Calculated properties

NiB (Cmcm), +6.75% shear strain between [100] and [010]
functional: DFT (r2SCAN)
minimum optical phonon frequency ω$_{min}$ at the Γ point (imaginary modes negative): 207.0 cm^-1

LuFCl2 (C2/c), at 8 GPa
functional: DFT (r2SCAN)
volume: 18 Å³ per atom

PtSSe (C2/m), +2.4% biaxial strain in the (100) plane
functional: PET-OMat-S+D3(BJ) (machine-learned potential)
minimum optical phonon frequency ω$_{min}$ at the Γ point (imaginary modes negative): 97.42 cm^-1

Ag3As11 (Cm)
functional: DFT-PBEsol
minimum optical phonon frequency ω$_{min}$ at the Γ point (imaginary modes negative): 38.76 cm^-1

AlBN$_{2}$ (P3m1), +1% biaxial strain in the (0001) plane
functional: HSEsol
computed smallest direct gap: 6.373 eV

LaSbO$_{4}$ (I4$_{1}$/a)
functional: vdW-DF-cx
volume: 14 Å³ per atom

Cs$_{2}$GeCl$_{5}$Br (I4mm)
functional: PBEsol+D3
C13: 15.39 GPa
C33: 26.96 GPa
C44: 13.18 GPa
VRH Poisson's ratio: 0.283
aggregate compressional wave velocity V$_{P}$: 2.862 km/s
transverse acoustic velocity v$_{T}$ in polycrystalline form: 1.573 km/s

In4Co (I4/mmm)
functional: DFT-PBEsol
remark: without LO-TO splitting
highest optical phonon frequency at Γ: 185 cm^-1

Ru$_{7}$Al$_{2}$ (P$\bar{3}$m1)
functional: DFT-PBEsol
density of states within about 0.2 eV of the Fermi energy: 0.949 states/eV per atom
electron spin polarization in an energy window around E$_{F}$: -14.34 %
polycrystalline shear modulus in the Voigt-Reuss-Hill approximation: 84.99 GPa
Young's modulus E in the Hill approximation: 230.4 GPa
C11: 441.4 GPa
C12: 212.5 GPa

SrTiSb (I4/mmm)
functional: DFT (r2SCAN)
remark: doubtful: a missing or small moment may come from starting with too little spin, or none
minimum optical phonon frequency ω$_{min}$ at the Γ point (imaginary modes negative): 79.87 cm^-1

LaCo$_{2}$SiAs (I4mm)
functional: hybrid DFT (HSE06)
remark: doubtful: the cell isn't fully relaxed
computed E$_{gap}$: 0.0 eV

Tl$_{2}$O$_{2}$ClBr (Pmm2)
functional: HSE06+D3(BJ)
computed E$_{gap}$: 1.7 eV